[GGA-PBE] Ge2BiSb3Te8 (Cm): shortest center-to-vertex distance in the Bi coordination polyhedron = 3.083 Å, longest Bi–X distance (X = first-shell neighbor) = 3.315 Å
[GGA-PBEsol] MgZnBi4O12 (Pm): shortest center-to-vertex distance in the Bi coordination polyhedron = 2.076 Å, longest Bi–X distance (X = first-shell neighbor) = 2.175 Å
[r²SCAN] BiAlO3 (R3m), biaxially strained by +1.2% in the (0001) plane (remark: doubtful): shortest center-to-vertex distance in the Bi coordination polyhedron = 2.249 Å, longest Bi–X distance (X = first-shell neighbor) = 2.249 Å
[PBE+D3(BJ)] LiBi8InTe14 (P2/m): shortest center-to-vertex distance in the Bi coordination polyhedron = 3.010 Å, longest Bi–X distance (X = first-shell neighbor) = 3.295 Å